Calculated properties

AM05 predicts that orthorhombic Mg₂SiTe₂Se₂ (#42) has a hole effective mass (harmonic mean over directions) of 0.805 m₀.

DFT (PBEsol) predicts that rhombohedral ordered Rb₀.₅Na₀.₅Br (#166) has a hole effective mass (harmonic mean over directions) of 1.191 m₀, an isotropic shear modulus μ (Hill approximation) of 8.52 GPa, an E_VRH of 21.91 GPa, an elastic constant C11 of 25.65 GPa and an elastic constant C12 of 10.72 GPa.

rev-vdW-DF2 gives tetragonal Mg₂CdZnO₄ (#121) a hole effective mass (harmonic mean over directions) of 0.713 m₀.

DFT (r2SCAN) predicts that ZnMn3Te4 (R3m) (remark: not the ground state) has a hole effective mass (harmonic mean over directions) of 0.254 m₀ and a maximum spin magnetic moment on a single atom of 4.630 Bohr magnetons.

TASK gives hexagonal Cs₃BO₃ (#176) (remark: doubtful) a hole effective mass (harmonic mean over directions) of 5.874 m₀.

MS2 gives trigonal LiYS₂ (#164) a hole effective mass (harmonic mean over directions) of 0.589 m₀.

TASK gives orthorhombic AlB₂PAs₂ (#44) a hole effective mass (harmonic mean over directions) of 0.244 m₀.

HLE17 predicts that trigonal CsKSeS (#156) (remark: doubtful) has a hole effective mass (harmonic mean over directions) of 4.256 m₀.

r²SCAN+rVV10 gives trigonal HgSiAsH (#156) a hole effective mass (harmonic mean over directions) of 0.618 m₀.

DFT (r2SCAN) predicts that Ca2Ge3O8 (C2/m) (remark: doubtful) has a hole effective mass (harmonic mean over directions) of 2.478 m₀.

DFT (r2SCAN) gives Ba4SnSiTe8 (Pm) a hole effective mass (harmonic mean over directions) of 0.363 m₀.

DFT (PBEsol) gives orthorhombic Sr₄SeS₂Te (#47) a hole effective mass (harmonic mean over directions) of 0.402 m₀, an isotropic shear modulus μ (Hill approximation) of 28.94 GPa, an E_VRH of 71.55 GPa, a Poisson's ratio νH in the Hill approximation of 0.236 and a longitudinal sound speed in the polycrystalline material of 4.406 km s⁻¹.

DFT (PBEsol) predicts that monoclinic La₄Te₂Se₂HF₃ (#8) (remark: doubtful) has a hole effective mass (harmonic mean over directions) of 0.483 m₀.

DFT (r2SCAN) predicts that orthorhombic K₂Ag₂ZrS₄ (#21) has a hole effective mass (harmonic mean over directions) of 0.856 m₀.

rVV10 gives triclinic Al₂SnSi₃O₁₁ (#1) a hole effective mass (harmonic mean over directions) of 3.664 m₀, an isotropic shear modulus μ (Hill approximation) of 30.82 GPa, an E_VRH of 77.98 GPa, a highest Gamma-point phonon wavenumber of the calculated cell of 1056 cm-1 and a Poisson's ratio νH in the Hill approximation of 0.265.

r²SCAN+D3(BJ)-ATM predicts that orthorhombic SrCa₃Te₂S₂ (#65) has a hole effective mass (harmonic mean over directions) of 0.406 m₀, a highest Gamma-point phonon wavenumber of the calculated cell of 268.3 cm-1 and a mixing energy relative to SrCa₃S₄ and SrCa₃Te₄ in the Cmmm structure of 101.8 meV/atom.

DFT (r2SCAN) predicts that BeCdSe2 (Cm) has a hole effective mass (harmonic mean over directions) of 0.376 m₀.

HISS predicts that monoclinic Cd₂HgMgSSe₃ (#6) has a hole effective mass (harmonic mean over directions) of 0.351 m₀ and a mixing energy relative to Cd₃MgSSe₃ and Hg₃MgSSe₃ in the Pm structure of 2.522 meV/atom.

HISS gives monoclinic Sr₃CaSiGeO₈ (#5) (remark: doubtful) a hole effective mass (harmonic mean over directions) of 2.160 m₀.

DFT (r2SCAN) predicts that rhombohedral CdAlSbSe (#160) has a hole effective mass (harmonic mean over directions) of 0.209 m₀, an isotropic shear modulus μ (Hill approximation) of 23.84 GPa, an E_VRH of 62.19 GPa, an elastic constant C11 of 88.92 GPa and an elastic constant C12 of 35.21 GPa.

TASK predicts that orthorhombic IrInS (#31) has a hole effective mass (harmonic mean over directions) of 0.541 m₀.

DFT (r2SCAN) predicts that rhombohedral Ca₃Al₂Se₆ (#146) (remark: doubtful) has a hole effective mass (harmonic mean over directions) of 2.704 m₀.

DFT (LDA) gives orthorhombic Rb₂NaKH₄ (#65) (remark: doubtful) a hole effective mass (harmonic mean over directions) of 0.797 m₀.

DFT (r2SCAN) gives tetragonal BeAl₂SiN₄ (#121) (remark: doubtful) a hole effective mass (harmonic mean over directions) of 0.727 m₀.